Calculated properties

Task: estimate the r²SCAN+D4 result for ordered Mg<sub>0.25</sub>Cd<sub>0.75</sub>S<sub>0.75</sub>Te<sub>0.25</sub> [#31] (remark: doubtful).
Answer: direction-averaged hole mass m<sub>h</sub> (harmonic mean) 0.530 m_0